DFT results

monoclinic Au1 La1 Pd1 Sn2 in P21/m, monoclinic was studied in GGA-PBEsol, where its density of states N(E) averaged over approximately E_F ± 0.2 eV equals 0.427 states/eV per atom, its G_Hill equals 26.89 GPa, its aggregate Young's modulus Y (VRH) equals 73.98 GPa, its ν_VRH equals 0.376, its v_L (polycrystal) equals 3.697 km/s and its transverse acoustic velocity v_T in polycrystalline form equals 1.649 km/s.
rhombohedral Cr2 N1 Rh1 in R3m, rhombohedral was studied in r²SCAN, where its density of states N(E) averaged over approximately E_F ± 0.2 eV equals 0.875 states/eV per atom and its average electron speed at the Fermi level equals 2.720 10⁵ m/s.
a (001)-oriented tetragonal Nb1 Zr2 surface in P4/nmm, tetragonal (film 11.3 angstroms in thickness) was studied in r²SCAN, where its density of states N(E) averaged over approximately E_F ± 0.2 eV equals 1.427 states/eV per atom.
A (101) film of B1 Mg2 Pd2 Pt4 (~9 Å thick ({111} of the parent cubic lattice), outermost Mg replaced by Ag) was studied in r²SCAN (remark: doubtful), where its density of states N(E) averaged over approximately E_F ± 0.2 eV equals 0.542 states/eV per atom.
Within r²SCAN, tetragonal ordered RhIn0.2Al0.8 in P4/mmm, tetragonal is found to have a density of states N(E) averaged over approximately E_F ± 0.2 eV of 0.267 states/eV per atom.
a (11-20)-oriented hexagonal Cu1 Ga1 Zr1 surface in P-6m2, hexagonal (film 4.1 angstroms in thickness) was studied in HISS, where its density of states N(E) averaged over approximately E_F ± 0.2 eV equals 0.811 states/eV per atom.
NdCoSb2 in P4/nmm was studied in HSE, where its density of states N(E) averaged over approximately E_F ± 0.2 eV equals 1.027 states/eV per atom, its spin polarization near the Fermi level equals 78.63 % and its maximum spin magnetic moment on a single atom equals 3.374 μB.
The (100) surface of UPAs in P4/nmm (7.6 Å film) was studied in PBEsol+SOC (remark: doubtful), where its density of states N(E) averaged over approximately E_F ± 0.2 eV equals 1.826 states/eV per atom, its maximum spin magnetic moment on a single atom equals 0.959 μB and its maximum on-site orbital magnetic moment (absolute value) equals 1.182 μB.
Within r²SCAN, cubic Au1 Zn1 in P213, cubic (remark: doubtful) is found to have a density of states N(E) averaged over approximately E_F ± 0.2 eV of 0.243 states/eV per atom.
rhombohedral Ba2 Ir1 Ni1 Zn6 in R-3m, rhombohedral was studied in r²SCAN, where its density of states N(E) averaged over approximately E_F ± 0.2 eV equals 0.281 states/eV per atom.
A (001) film of Hf2 Ir1 Pd1 (roughly 9 angstroms thick, using the ordered phase's crystallographic axes, outermost iridium atoms replaced by cobalt) was studied in r²SCAN, where its density of states N(E) averaged over approximately E_F ± 0.2 eV equals 0.716 states/eV per atom.
The (100) surface of Ta4Pt in I4/m (10.6 Å film) was studied in r2SCAN+D3(BJ)+SOC, where its density of states N(E) averaged over approximately E_F ± 0.2 eV equals 0.741 states/eV per atom.